First-principles data

crystal  space group  method  remark  magnetization M [μ_B/atom]
Cu4Ba3Sb4  C2/m, monoclinic  DFT-r2SCAN  -  0.00
MoNbC  Fdd2, orthorhombic  r²SCAN+rVV10  -  0.00
Fe5GdSi3  P4/mmm, tetragonal  DFT-r2SCAN  -  0.53
AlFe4Y  F-43m, cubic  DFT-r2SCAN  -  1.56
Y3AlS6  Cmc21  DFT-r2SCAN  -  0.00
Ti3SiN  Cmcm, orthorhombic  DFT-r2SCAN  -  0.00
AlMoHf  Cmcm, orthorhombic  DFT-r2SCAN  -  0.00
IrTe6Br3  R-3c, rhombohedral  HSE06+D3  -  0.00
SnGe7Te8  R3m  r²SCAN+rVV10  -  0.00
Al6Co5  Immm, orthorhombic  DFT-r2SCAN  the magnetic order is undecided  0.00
Ni3O5B  Pbam, orthorhombic  r²SCAN+U  -  0.33
TiNi2O4  Fd-3m, cubic  r²SCAN+U  -  0.57
RbReO4  I41/a  r²SCAN+rVV10  -  0.00
ordered GaSb0.75P0.25  I-42m, tetragonal  r²SCAN+rVV10  -  0.00
Zr4N  P-3m1  DFT-r2SCAN  -  0.00
FeSb3O7  P21, monoclinic  DFT-r2SCAN  -  0.00